According to DFT (r2SCAN), titanium aluminide (P-6m2) (-1.6% biaxial strain parallel to (11-20)) has an average volume per atom of 16.4 Å³ per atom.
Experimentally, Al (Fm-3m) has a shear modulus of 26 GPa (bulk) and a Young's modulus of 70.3 GPa (99% purity). According to SevenNet-0 (machine-learned potential), hcp Al (P63/mmc) has a G_H of 22.00 GPa, an E_Hill of 60.28 GPa, an elastic stiffness c11 of 112.4 GPa, an elastic stiffness c12 of 64.76 GPa, an elastic stiffness c13 of 62.29 GPa and an elastic stiffness c33 of 94.77 GPa.